Within r2SCAN+rVV10, the tungsten rhenium boride W₂Re₄B₃ (Ima2) is found to have a formation energy of -0.3 eV/atom.

Experiment gives Rb2SiO3 (phase not stated) a formation enthalpy of -365.1 kcal/mol (298 K). Within r2SCAN, Rb₂SiO₃ (P6₃/m) is found to have a formation energy of -2.3 eV/atom.

Within r2SCAN, Cu₄SiS₅ (I4̄) is found to have a formation energy of -0.5 eV/atom.

Within r2SCAN, the La-Th compound La₃Th (Pm3̄m) is found to have a formation energy of 0.1 eV/atom.

Within r2SCAN+rVV10, NaMgN (R3m) is found to have a formation energy of -0.4 eV/atom.

Within r2SCAN, the nickel rhodium oxide NiRh₃O₆ (R3) is found to have a formation energy of -1.0 eV/atom.

Within r2SCAN+U, Ca2MnO4 (I41/acd) is found to have a formation energy of -2.8 eV/atom.

Within r2SCAN, ScGeSbTe₄ (P2₁/m) is found to have a formation energy of -0.6 eV/atom.

Within r2SCAN+rVV10, BiSbAs₂ (P3m1) is found to have a formation energy of 0.0 eV/atom.

Within r2SCAN+rVV10, the magnesium vanadium sulfide MgVS₂ (P4/mmm) is found to have a formation energy of -1.4 eV/atom.

the tantalum tungsten osmium boride TaWOsB (Cmc2₁) was studied in PBEsol, where its formation energy equals -0.3 eV/atom.

Within r2SCAN, the barium rhenium osmium boride BaReOsB₂ (I4̄m2) is found to have a formation energy of -0.2 eV/atom.

Within HSE06, the beryllium indium sulfide BeIn₂S₄ (Fd3̄m) is found to have a formation energy of -0.7 eV/atom.

the lanthanum scandium sulfide La₂Sc₃S₆ (C2/m) was studied in r2SCAN+rVV10, where its formation energy equals -2.3 eV/atom.

the Li-Pd-Ag compound Li₂PdAg₂ (R3̄m) was studied in r2SCAN, where its formation energy equals -0.2 eV/atom.

Within r2SCAN, the calcium platinum iridium oxide CaPtIr₂O₆ (Cmmm) is found to have a formation energy of -1.3 eV/atom.

TiWN2 (P63/mmc) was studied in PBEsol, where its formation energy equals -1.0 eV/atom.

Within r2SCAN, the copper beryllium aluminum oxide CuBe₃AlO₅ (R3m) is found to have a formation energy of -2.7 eV/atom.

In the lab, ErCl3 (C2/m) shows a formation enthalpy of -229.1 kcal/mol, or -2.484 eV/atom (298 K). Within r2SCAN+rVV10, the erbium chloride ErCl₃ (Pnnm) is found to have a formation energy of -2.7 eV/atom.

Within PBEsol, the tantalum tungsten boride TaWB (Ima2) is found to have a formation energy of -0.5 eV/atom.

Within r2SCAN, B₅CN₄ (I4̄m2) is found to have a formation energy of -1.0 eV/atom.

the iron silicide FeSi₃ (P2₁/m) was studied in r2SCAN, where its formation energy equals -0.1 eV/atom.

Zn₅O₄S (Pnma) was studied in r2SCAN, where its formation energy equals -1.2 eV/atom.

the iridium telluride IrTe₂ (P3̄m1) was studied in optB86b-vdW, where its formation energy equals -0.2 eV/atom.

the beryllium chromium oxide Be₁₅Cr₂O₁₈ (P3̄1m) was studied in r2SCAN+U, where its formation energy equals -2.9 eV/atom.

RbNbS2 (P-6m2) was studied in r2SCAN+rVV10, where its formation energy equals -1.4 eV/atom.

the potassium cadmium telluride K₂Cd₆Te₇ (P4₂nm) was studied in r2SCAN+rVV10, where its formation energy equals -0.6 eV/atom.

Within r2SCAN+rVV10, NaAgIn2Se4 (R-3m) is found to have a formation energy of -0.7 eV/atom.

Within r2SCAN, marcasite-type OsTe₂ is found to have a formation energy of -0.1 eV/atom.

the indium niobium oxide In₅Nb₁₁O₃₀ (R3m) was studied in r2SCAN, where its formation energy equals -2.5 eV/atom.

Al2B2O (R-3m) was studied in PBEsol, where its formation energy equals -0.9 eV/atom.

the V-Fe compound VFe₃ (Fm3̄m) was studied in revTPSS, where its formation energy equals -0.1 eV/atom.